DFT results

When a Pd_Mo center in 2H-MoTe₂ is calculated with HSE06 (remark: this charge state isn't settled), the minimum Pd–Te interatomic distance in charge state +1 is 2.66 Å, the distance of the Pd atom from the lattice site, charge +1 is 0.29 Å, the minimum Pd–Te interatomic distance in charge state 0 is 2.67 Å, the distance of the Pd atom from the lattice site, charge 0 is 0.04 Å, the minimum Pd–Te interatomic distance in charge state -1 is 2.66 Å and the distance of the Pd atom from the lattice site, charge -1 is 0.10 Å.